| Compound | Case | Method | Remark | Log10 of the equilibrium fractional coverage by the intact molecule, ignoring reactions (250 °C) |
|---|---|---|---|---|
| chlorinated m-HfO₂(-111) (2.3 terminal Cl/nm², 6.9 bridging Cl/nm²) | tetrakis(dimethylamido)hafnium adsorbed, cell footprint 1.31 nm², gas pressure set to 10 Pa | transition-state theory on rev-vdW-DF2//r2SCAN+rVV10 | not checked against measurements; includes the strain of a crowded layer | -10.1 |